With optB88-vdW on rev-vdW-DF2 geometries, we obtain for an ordered monolayer of the alcohol C4H10O (R-OH → RO* + ½ H2, R = butyl) on bare Ni(111) (5.5 molecules per nm², 2 per cell) (remark: not checked against measurements; uncertain by about 0.2 μB) a coating-induced spin moment change of the ferromagnetic slab of 0.1 μB per molecule.
With rev-vdW-DF2, we obtain for an ordered monolayer of the phosphonic acid C10H6F17O3P (R-PO(OH)2 → RPO3H* + ½ H2, R = 1H,1H,2H,2H-perfluorodecyl) on bare Co(0001) (2.72 molecules per nm², 1 per cell) (remark: not checked against measurements; uncertain by about 0.2 μB) a coating-induced spin moment change of the ferromagnetic slab of 0.0 μB per molecule.